1. Li2PdF6 (P42/mnm), holes: r²SCAN + spin-orbit coupling (remark: The holes are so heavy that they may hop rather than move in bands, which the calculation assumes) Seebeck coefficient at 300 K (doping 1e+18 per cm³) 787 μV/K, Seebeck coefficient at 300 K (doping 1e+19 per cm³) 589 μV/K, Seebeck coefficient at 300 K (doping 1e+20 per cm³) 390 μV/K, Seebeck coefficient at 300 K (doping 1e+21 per cm³) 194 μV/K
2. SrYAgTe₂Se (Cmcm): r²SCAN+rVV10 energy above hull 27 meV/atom, cohesive energy 4.40 eV/atom, density 6.00 g/cm³, formation energy with spin-orbit coupling -1.528 eV/atom